[optB88-vdW] FeTi₂S₄ [Fd-3m, no. 227]: volume = 18.2 A^3/atom
[DFT-r2SCAN] Co₆Cu₃AlIn₂ [C2/m, no. 12] (remark: doubtful; without LO-TO splitting): highest optical phonon frequency at Γ = 340 cm^-1